| compound | space group | system | functional | remark | result |
|---|---|---|---|---|---|
| Sr2ZnO3 | Immm | - | r2SCAN | doubtful: two programs disagree under PBEsol | hole effective mass (harmonic mean over directions) 1.026 m0 |
| tetragonal LaMnRuP2 | I-4m2, no. 119 | - | HISS | - | V/N 16.4 A^3/atom |
| monoclinic C2F4S2 | P21/c, no. 14 | - | HSE06+D3(BJ) | doubtful: it relaxed to a cell whose proportions differ from the given one's by over 8% | formation energy from the elements -1.02 eV per atom |
| PbSn2ZnSe3S | Cm | - | r2SCAN+rVV10+SOC | - | V/N 27.2 A^3/atom |
| tetragonal Ti3MnFe2 | P4/mmm, no. 123 | - | PET-OMat-S (machine-learned potential) | - | polycrystalline shear modulus in the Voigt-Reuss-Hill approximation 82.10 GPa; Young's modulus (Voigt–Reuss–Hill average) 213.6 GPa; single-crystal elastic constant C11 337.9 GPa; single-crystal elastic constant C12 101.9 GPa; single-crystal elastic constant C13 97.69 GPa; single-crystal elastic constant C33 338.7 GPa |
| FeRhSi2 | P4/mmm | on the lattice of FeCoSi2 | mBEEF | - | calculated Eg 0.00 eV |
| orthorhombic Rb2PdCl3Br | Amm2, no. 38 | - | LDA | doubtful: it includes the strain energy of another functional's geometry | formation energy from the elements -1.50 eV per atom |
| tetragonal PbSn4SeTe4 | I4/mmm, no. 139 | - | PBEsol | - | formation energy from the elements -0.33 eV per atom |
| orthorhombic Al3InPAsSb2 | Amm2, no. 38 | - | PBEsol | - | aggregate compressional wave velocity VP 4.895 km s⁻¹; S-wave velocity of the polycrystalline material 2.707 km s⁻¹; θD^el 301.1 K |
| tetragonal Al3NP2 | P-4m2, no. 115 | uniaxial strain ε = -1.5% along [001] | PBEsol | - | V/N 16.4 A^3/atom |
| tetragonal Sr2Pd | I4/mcm, no. 140 | - | OFR2 | doubtful: it includes the strain energy of another functional's geometry | formation energy from the elements -0.36 eV per atom |
| rhombohedral Pb3MgSe4 | R-3m, no. 166 | - | PBEsol | - | V/N 26.4 A^3/atom |
| TiVBr6 | P-31m | - | HSE06+D3(BJ) | - | magnetization M 0.00 μB per atom |
| Ga2PAs | P3m1 | - | PET-OMat-S (machine-learned potential) | - | lowest optical-branch frequency at the BZ center (negative for an imaginary mode) 39.01 cm-1 |
| rhombohedral Mg2Hg2S3Se | R3m, no. 160 | biaxially strained by -3% in the (11-20) plane | HSE06 | - | V/N 24.3 A^3/atom |
| InNiSb | F-43m | - | MACE-MPA-0 (machine-learned potential) | - | formation energy from the elements -0.16 eV per atom |